Computed values

We ran r2SCAN on Cs2YbF4 in I4/mmm (remark: the magnetic order is undecided) and found that its maximum local moment m_max is 0.07 Bohr magnetons, its magnetisation μ0M is 0.01 T, its unsigned degree of spin polarisation at EF is 85 % and its ferromagnetic stabilization energy relative to the lowest competing magnetic order is 2 meV per magnetic atom.
When CsTi2Sb2H in P4/mmm is calculated with r2SCAN+rVV10, the maximum local moment m_max is 0.44 Bohr magnetons, the magnetisation μ0M is 0.00 T, the unsigned degree of spin polarisation at EF is 0.0 % and the ferromagnetic stabilization energy relative to the lowest competing magnetic order is -34 meV per magnetic atom.